Calculated properties

Formula, Space group, Method, Intensity reflection coefficient at 450 nm [%], Intensity reflection coefficient at 550 nm [%], Intensity reflection coefficient at 633 nm [%], Intensity reflection coefficient at 650 nm [%]
orthorhombic Ti6O2N, No. 58, DFT-r2SCAN, 48, 51, 51, 52
rhombohedral Ba3Rh7P2, No. 166, DFT-r2SCAN, 47, 50, 51, 51